DFT results

r²SCAN-D4//PBE0-D3(BJ) run on gas-phase reaction AlBr2Cl → AlBrCl + Br (remark: not checked against measurements) finished: enthalpy of reaction at 298 K = 402.3 kJ mol⁻¹
rev-vdW-DF2//r²SCAN+rVV10 run on NiCl2(10-14) slab, reaction Ni* + Cl* + CH3OH(g) → Ni(OCH3)* + HCl(g) at a top Ni atom (originally bonded to 5 Cl), 1.44 nm² slab cell (remark: not checked against measurements) finished: reaction energy for uptake of the ligand = 0.38 eV
r²SCAN + transition-state theory with a kT/h prefactor run on regular O site near the interface between amorphous In2O3 and amorphous HfO2 on top of it, 0.5 Å into the amorphous In2O3 from interface 2, total charge +1, reaction: O-H → H on another O, sought towards the channel's middle (remark: one path at one site in one model; not checked against measurements) finished: log10 of the forward rate constant (s⁻¹) from the ZPE-corrected barrier at 125 °C = 9.8, log10 of the forward rate constant (s⁻¹) from the ZPE-corrected barrier at 400 °C = 11.3
scalar-relativistic Hartree-Fock run on two-atom system of uncharged S and Kr in free space, zero of energy at infinitely separated atoms, lowest electronic state obtained (remark: not checked against measurements) finished: two-body interaction energy at 0.2 Å separation = 10729.5 eV, two-body interaction energy at 0.25 Å separation = 6592.8 eV, two-body interaction energy at 0.3 Å separation = 4287.3 eV, two-body interaction energy at 0.35 Å separation = 2944.9 eV, two-body interaction energy at 0.4 Å separation = 2121.8 eV, two-body interaction energy at 0.45 Å separation = 1574.8 eV
r²SCAN on r²SCAN+rVV10 geometries run on clean Ru(0001) surface, Zr atom (bonded to 4 Cl, and to Ru of the surface) of intact adsorbed ZrCl4, adsorbed at a surface density of 0.99 × 10¹⁴ per cm² finished: ground-state Bader charge of Zr = 1.88 e, Bader charge of Zr with the core hole (hole charge included) = 1.58 e, adsorbate's uptake of Bader electrons in response to core ionisation (overstates the charge transfer) = 1.16
HSE06//r²SCAN+rVV10 run on silicon (110), monolayer hydrogen-terminated (one H per top Si atom), after 9.6 H per nm² are replaced by bromine, removal of one surface atom as SiBr(g), 1.25 nm² slab cell (remark: not checked against measurements; a rebuilt layer, which a real surface needn't reach; an upper bound) finished: ΔE_removal at the most favorable site found, with any ligands drawn from the surface = 4.98 eV
r²SCAN+rVV10 run on amorphous Al2O3 with 7.2 OH/nm², reaction O-H* + HBpin → O-B(pin)* + H2 (HBpin = pinacolborane), in-plane cell area 1.11 nm² (remark: this method missed its lab check on barriers; a higher saddle may lie on the way; one patch of a glass that a learned potential made; other bonds change too; the slab has a lower form) finished: transition-state energy referenced to the reactants at infinite separation = -0.49 eV
r²SCAN on r²SCAN+rVV10 geometries run on α-cristobalite SiO2 (101) with silanol number α_OH = 4.9 nm⁻² (single silanols), O atom (in ClH3MoO3; bonded to H and Mo; accepting an H bond from O; one of 2 alike) of the adsorbed product of the step O-MoCl2(OH)2* + H2O → O-MoCl(OH)3* + HCl (earlier: MoCl5 binds at O-H and loses Cl as HCl, then H2O replaces the grafted group's Cl with OH, releasing HCl (twice)), adsorbed at a surface density of 0.61 × 10¹⁴ per cm² (remark: the product may have lower forms) finished: ground-state Bader charge of O = -1.18 e, Bader charge of O with the core hole (hole charge included) = -0.76 e, adsorbate's uptake of Bader electrons in response to core ionisation (overstates the charge transfer) = 0.18, full span of initial-state O 1s XPS shifts within the set of like atoms (highest − lowest) = 0.18 eV
optB88-vdW//rev-vdW-DF2 run on formation of SiH2F* and an adsorbed hydrogen atom from SiH3F* on silicon-terminated C49-type TiSi2(021) (Miller indices for a < c < b) (remark: the same calculation in rev-vdW-DF2 missed its lab check) finished: energy barrier for the surface reaction from the adsorbed initial state = 0.21 eV, E_a,app (from the gas-phase reactant) = -0.15 eV
PBE0-D3(BJ)/SMD//B3LYP-D4 run on the aqueous cleavage of the Si-O bond of Si(CH3)2F-OSiH3 (a cluster model of a low-k organosilicate) by HF2⁻, 3 further explicit waters, etchant at 1 mol/L, associative path (remark: this method missed its lab check; the change with temperature is unreliable) finished: log10 of the Eyring rate constant per bond (s⁻¹) at 80 °C and 1 M etchant = 1.5
r2SCAN meta-GGA run on monoclinic HfO2 in P21/c, Zr on Hf's site next to interstitial O, charge -2, atom: Hf with 8 O at 2.05 to 2.36 Å, 2.1 Å from the defect finished: ground-state Bader charge of Hf = 2.62 e, shift in the QTAIM atomic charge of Hf from its value in the defect-free crystal = -0.03 e
rev-vdW-DF2 run on CH3O/Pt(111) adsorption system finished: nearest surface Pt distance from adsorbate O = 2.19 Å, r(C–H) within the adsorbate = 1.10 Å, r(C–O) within the adsorbate = 1.44 Å